DFT results

| compound | symmetry | theory | remark | E_f [eV atom⁻¹] |
|---|---|---|---|---|
| GeSi8C | R3m | WC | doubtful: it includes the strain energy of another functional's geometry | 0.2 |